Simulation summary

Q: What does PBEsol ΔSCF on r²SCAN+rVV10 geometries give for a surface Hf atom (bonded to 7 O; 2.0 Å below the adsorbate-free surface's top heavy atom) beside reacted HF (split into F (on Hf) and H (on O)) on hydroxyl-terminated monoclinic HfO2 (-111) (terminal OH: 2.3 nm⁻², bridging OH: 2.3 nm⁻², H2O: 2.3 nm⁻²) (at a coverage of 0.76/nm²) (remark: its lab check passed, but had no case like this; other products may be lower; less sure for a transition metal in a compound)?
A: The Hf 4f7/2 BE shift from the substrate signal is 0.26 eV.